HSE06 hybrid DFT predicts that Co$_{Si}$ in a-N$_{40}$O$_{20}$Si$_{40}$ (remark: this method missed its lab check in oxides; a learned potential made the glass) has a standard deviation over sites of the vertical level above valence band (charge +1 to 0) of 0.84 eV and a standard deviation over sites of the vertical level above valence band (charge 0 to -1) of 1.08 eV.